Simulation summary

With PBEsol, we obtain for Li2MgZrSe3S in Pm a volume of 19.3 Å³ per atom.
Calculations on a neutral Al-on-Ti antisite in TiW2Mo4Al in R-3m (32-atom cell) with HSE06 yield a density of states within about 0.4 eV of the Fermi level of 0.695 states/eV per atom.
Calculations on a neutral platinum-on-yttrium antisite defect (Pt(Y)) (next to 6 S) in yttrium platinum sulfide Y₅PtS₄ in I4/mmm (supercell of 30 atoms) with PBEsol yield a mean outward shift of the defect site's first shell of neighbours of 0.018 Å and a largest shift of a host atom of 0.260 Å.
Calculations on a neutral vacancy on the silicon sublattice (V(Si)) in titanium tungsten silicide Ti₂WSi₂ in P4/mbm (30-atom simulation cell, with respect to the elemental phases) with r2SCAN+SOC (remark: doubtful: it includes the strain energy of another functional's geometry) yield a defect formation energy of 3.17 eV.